First-principles data

Crystal	System	Method	Remark	Result
N on O's site in amorphous InGaZnO4	at an O site originally bonded to Ga at 1.86 Å, In at 2.17 Å, Zn at 2.18 Å, Zn at 2.19 Å, Fermi level at the conduction band minimum, against ½N2 and ½O2	r2SCAN	a learned potential made the glass; not checked against measurements, and a related check on crystals missed; a single hole may be bound too weakly; one site in one model	formation energy (charge 0) 4.39 eV
Mo/N-terminated β-Mo2N(001) with adsorbed CH2CCH	-	optB88-vdW//rev-vdW-DF2	the same calculation in rev-vdW-DF2 missed its lab check	formation energy (against CH4(g) and H2(g)) 2.21 eV
fluorine interstitial defect in a-In-Ga-O, In/Ga = 1/2	site where it relaxes to a fluoride ion in the -1 charge state, F coordinated to Ga (2.00 Å) and In (2.17 Å), Fermi level at the CBM, relative to ½F2	HSE06 (relaxed in HSE06)	a learned potential made the glass; not checked against measurements; one site in one model	formation energy (charge -1) -2.91 eV
O vacancy close to the Si(001)/Si4O5N2 interface	3.4 Å inside amorphous Si4O5N2 from interface 2, site with 2 bonds to Si, E_F set at E_V of Si, exchange with O2 molecules	HSE06	one site in one model; not checked against measurements	formation energy (charge +2) 6.97 eV; formation energy (charge +1) 7.08 eV; formation energy (charge 0) 5.90 eV
CH2C adsorbed on the Al-terminated (110) surface of γ-TiAl	-	r2SCAN+rVV10//rev-vdW-DF2	the same calculation in rev-vdW-DF2 missed its lab check; the slab's lower magnetic state isn't used	formation energy (against CH4(g) and H2(g)) 2.27 eV
adsorbed BBr on Mo(110)	-	r2SCAN+rVV10//rev-vdW-DF2	the same calculation in rev-vdW-DF2 missed its lab check	formation energy (against BH3(g), HBr(g) and H2(g)) -2.61 eV
BC adsorbed on Ni-terminated δ-Ni2Si(100) (axes b < a < c)	-	RPBE//rev-vdW-DF2	the same calculation in rev-vdW-DF2 missed its lab check	formation energy (against BH3(g), CH4(g) and H2(g)) 2.00 eV
CNC(CH2)NC adsorbed on the Co/Si-terminated CoSi(100) surface	-	RPBE//rev-vdW-DF2	the same calculation in rev-vdW-DF2 missed its lab check	formation energy (against CH4(g), NH3(g) and H2(g)) 7.94 eV
Ir(cyclo[CCHCHCHCH])(CH2CHCHCH2) adsorbed on Ir(211)	-	r2SCAN+rVV10//rev-vdW-DF2	the same calculation in rev-vdW-DF2 missed its lab check	formation energy (against Ir(s), CH4(g) and H2(g)) 6.44 eV
cyclo[CH2CH2CH2CHCHCH]* on Rh(211)	-	r2SCAN+rVV10//rev-vdW-DF2	the same calculation in rev-vdW-DF2 missed its lab check; the slab's lower magnetic state isn't used	formation energy (against CH4(g) and H2(g)) 3.82 eV
cyclo[CCCH2CH2CHCHCH2CH2] adsorbed on Ru(0001)	-	rev-vdW-DF2	this method missed its lab check	formation energy (against CH4(g) and H2(g)) 6.08 eV
atomic H adsorbed on Si-terminated NiSi2(111)	-	r2SCAN+rVV10//rev-vdW-DF2	the same calculation in rev-vdW-DF2 missed its lab check	formation energy (against H2(g)) -0.42 eV
oxygen interstitial defect in a-In-Zn-O, In/Zn = 1/3	at a site where it rests at charge 0 as a peroxide ion, with O bonded to Zn at 1.98 Å, In at 2.18 Å, and O bonded to Zn at 1.94 Å, Zn at 2.08 Å, In at 2.27 Å, Fermi level at the conduction band minimum, against ½O2	HSE06 (relaxed in HSE06)	a learned potential made the glass; not checked against measurements, and a related check on crystals missed; one site in one model	formation energy (charge -1) 0.52 eV; formation energy (charge -2) -0.51 eV
Nb(CH3O)4(ads) on NbSi2(10-12) with Si termination	-	RPBE//rev-vdW-DF2	the same calculation in rev-vdW-DF2 missed its lab check; some starts fell apart, so it may be short-lived	formation energy (against Nb(s), CH4(g), H2O(g) and H2(g)) 2.48 eV
(O2)_i in amorphous In–Ga–Zn–O (In:Ga:Zn = 2:1:2)	adjacent to a void, where the 0 charge state is a spin-triplet O2 molecule with one O coordinated to no cation and the other to Zn at 2.44 Å, Fermi energy at the conduction band edge, with respect to gaseous O2	HSE06	a learned potential made the glass; not checked against measurements, and a related check on crystals missed; without dispersion; one site in one model	formation energy (charge 0) 1.10 eV
atom of hydrogen bound to the silicon-terminated (111) face of CoSi2 already covered with 7.2 iodine atoms per square nanometer	A = 1.12 nm²	rev-vdW-DF2	this method missed its lab check on clean surfaces	formation energy (against H2(g)) -0.16 eV; change in adsorption energy from the clean surface (positive if weaker) 0.19 eV
O vacancy near the amorphous Al2O3/amorphous InGaZnO4 interface	mixed In/Zn coordination (2 In, 2 Zn), 1.6 Å inside a-InGaZnO4 from interface 2, E_F at the top of the a-InGaZnO4 valence band, μ set by molecular O2	HISS	one site in one model; includes a wider rearrangement of the stack; not checked against measurements	formation energy (charge +1) 1.19 eV
interstitial Cl in amorphous In-Ga oxide (In:Ga = 1:5)	at a site where it rests at charge -1 as a chloride ion, with Cl bonded to In at 2.54 Å, Ga at 2.66 Å, Fermi level at the conduction band minimum, against ½Cl2	HISS	a learned potential made the glass; not checked against measurements; one site in one model	formation energy (charge -1) -1.21 eV
CH3C(CH)OH/RuSi(110) (CsCl-type, Ru/Si-terminated)	-	RPBE//rev-vdW-DF2	the same calculation in rev-vdW-DF2 missed its lab check	formation energy (against CH4(g), H2O(g) and H2(g)) 4.41 eV
+2 charged peroxide defect (self-trapped holes) in amorphous indium gallium zinc oxide (In:Ga:Zn = 1:1:4)	on atoms within a few Å of an O site at the top of the valence band, originally bonded to Zn at 1.90 Å, Zn at 2.00 Å, Zn at 2.04 Å, Zn at 2.05 Å, Fermi level at the conduction band minimum, against the perfect film	HISS	a learned potential made the glass; not checked against measurements, and a related check on crystals missed; one site in one model; includes a lasting rearrangement of the glass	formation energy (charge +2) 4.10 eV
Me-amd adsorbed on Ni/Si-terminated NiSi(010) (axes b < a < c)	Me-amd: N,N'-dimethylacetamidinate	optB88-vdW//rev-vdW-DF2	the same calculation in rev-vdW-DF2 missed its lab check	formation energy (against CH4(g), NH3(g) and H2(g)) 2.08 eV
Cp adsorbed on Al/Ni-terminated NiAl(110) precovered with 2.4 Ni(Cp) per nm²	1.64 nm² cell	r2SCAN+rVV10//rev-vdW-DF2	the same calculation in rev-vdW-DF2 missed its lab check on clean surfaces	formation energy (against CH4(g) and H2(g)) 6.41 eV
an interstitial O2 molecule in amorphous In-Zn oxide (In:Zn = 2:1)	mean over sites beside voids, Fermi level at the conduction band minimum, against O2 gas	HISS	a learned potential made the glass; not checked against measurements, and a related check on crystals missed; without dispersion	formation energy (charge 0) 1.28 eV; formation energy (charge -1) 0.15 eV; formation energy (charge -2) -0.55 eV
substitutional fluorine impurity (F_O) in amorphous In-Ga-Zn-O of composition In:Ga:Zn = 2:1:1	O site, pre-defect bonds 1.86/1.90 Å to Ga and 2.05 Å to In, E_F = E_C, vs. ½F2 and ½O2	DD-PBE0	a learned potential made the glass; not checked against measurements; one site in one model; includes a lasting rearrangement of the glass	formation energy (charge -1) -0.88 eV
single H2O inserted into amorphous In-Ga-Zn oxide (4:1:1 cation ratio) as an intact molecule or an OH pair	at a site beside a void where it rests at charge 0 as two hydroxyls, with O bonded to In at 2.29 Å, In at 2.30 Å, In at 2.36 Å, and O bonded to In at 2.16 Å, In at 2.26 Å, In at 2.29 Å, Fermi level at the conduction band minimum, against water vapour	DD-PBE0	a learned potential made the glass; not checked against measurements, and a related check on crystals missed; without dispersion; one site in one model; includes a lasting rearrangement of the glass	formation energy (charge 0) -1.18 eV
Ni(CH3NC(CH3)NCH2)/Ni(111)	-	rev-vdW-DF2	this method missed its lab check	formation energy (against Ni(s), CH4(g), NH3(g) and H2(g)) 4.53 eV
CoCl adsorbed on Co(0001)	-	r2SCAN+rVV10//rev-vdW-DF2	the same calculation in rev-vdW-DF2 missed its lab check	formation energy (against Co(s), HCl(g) and H2(g)) -0.63 eV
adsorbed CCOH on Cu(111)	-	RPBE//rev-vdW-DF2	the same calculation in rev-vdW-DF2 missed its lab check	formation energy (against CH4(g), H2O(g) and H2(g)) 5.40 eV
cyclo-CH2CH2CH2CHCHCH_ads at the N/Ti-terminated TiN(100) surface	-	optB88-vdW//rev-vdW-DF2	the same calculation in rev-vdW-DF2 missed its lab check	formation energy (against CH4(g) and H2(g)) 4.72 eV
hydrogen interstitial defect in a-Ga-Zn-O, Ga/Zn = 1/5	averaged over sites, E_F = CBM, ½H2 reference	r2SCAN	a learned potential made the glass; not checked against measurements	formation energy (charge +1) -0.72 eV; formation energy (charge -1, counting only the hydride at -1) 0.75 eV
interstitial Cl in amorphous Ga2O3	at a site where it rests at charge -1 as a chloride ion, with Cl bonded to Ga at 2.24 Å, Ga at 2.67 Å, Fermi level at the conduction band minimum, against ½Cl2	HSE06	a learned potential made the glass; not checked against measurements; one site in one model	formation energy (charge -1) -1.15 eV
atomic H adsorbed on Si-terminated tetragonal MoSi2(112) precovered with 3.2 CH per nm²	A = 1.24 nm²	rev-vdW-DF2	this method missed its lab check on clean surfaces	formation energy (against H2(g)) -0.69 eV; change in adsorption energy from the clean surface (positive if weaker) -0.16 eV